DFT results

When the GeSiCSn (11-20) surface (P3m1, no. 156) (7.4 Å slab) is calculated with DFT-PBEsol, the electron affinity is 4.3 eV.

When the MgZnO2 (11-20) surface (P3m1, no. 156) (9.9 Å slab) is calculated with PBE0@PBE, the electron affinity is 3.2 eV.

When the thortveitite-type Mn2V2O7 (010) surface (12.8 Å slab) is calculated with DFT (LDA), the electron affinity is 4.7 eV. Experimentally, Mn2V2O7 (phase not stated) has an electron affinity of 3.9 eV (film, n-type, undoped, UPS and optical gap).

When a freestanding sheet of MoAsF (R3m, no. 160) (thickness 1 layer) is calculated with PBE+D3(BJ) (remark: doubtful), the electron affinity is 4.6 eV.